Computed values

formula & space group & case & theory & remark & result \\
\hline
SnSi₈C & No. 160 & - & revTPSS & doubtful & density of states within about 0.2 eV of the Fermi level 0.133 states/eV per atom \\
YScGaN₃ & No. 44 & pressure: 10 GPa & HSE06 hybrid DFT & - & calculated smallest direct gap 2.702 eV \\
MnFeGe & Pmmn & +2.4% biaxial strain in the (001) plane & optB88-vdW & - & density of states within about 0.2 eV of the Fermi level 0.580 states/eV per atom; spin polarisation near the Fermi level -43.65 %; largest spin moment on one atom 2.848 μB \\
Nb₂GaC MAX phase & No. 194 & uniaxial strain ε = -1% along [0001] & HISS+SOC & - & density of states within about 0.2 eV of the Fermi level 0.336 states/eV per atom; energy relative to the unstrained cell 1.036 meV/atom; uniaxial stress, positive in tension -2.060 GPa \\
MoPO₅ & No. 15 & pressure: 4 GPa & HSE06 hybrid DFT & - & largest spin moment on one atom 0.874 μB \\
Ag₄Sn & No. 166 & - & BEEF-vdW & - & volume 20.4 Å³/atom \\
Eu4Sb2O & I4/mmm & +0.8% biaxial strain in the (001) plane & DFT (PBEsol) & - & volume 27.0 Å³/atom \\
MnPtO₄ & No. 12 & - & rev-vdW-DF2 & - & energy of formation -1.15 eV/atom \\